Computed values

Calculations on Fm-3m RbI(100) on Ibam Ba2ZnSb2(010) with r²SCAN+rVV10 yield an ideal work of separation of 0.474 J/m², a minimum interfacial distance of 3.56 Å and a potential step due to the interface dipole of -0.434 eV.